MoTeO₆ [No. 148] by DFT-r2SCAN => magnetic moment 0.00 μB/atom
Fe8Hg2Al3B8 [Immm] by DFT-r2SCAN => volume 10.0 Å³/atom